First-principles data

Task: estimate the r2SCAN+rVV10 result for CsHf2GeTe2 (P6_3/mmc, hexagonal).
Answer: shear modulus 33 GPa and Young's modulus 83 GPa

Q: What does r2SCAN give for Li24MgZn7P4 (P3m1, trigonal)?
A: The shear modulus is 26 GPa and the Young's modulus is 64 GPa.

Task: estimate the r2SCAN+rVV10 result for Li2BaBi4O12 (C2/m).
Answer: shear modulus 35.7 GPa and Young's modulus 92.9 GPa

Q: What does r2SCAN give for TaW3 (C2/m, monoclinic)?
A: The shear modulus is 132 GPa and the Young's modulus is 343 GPa.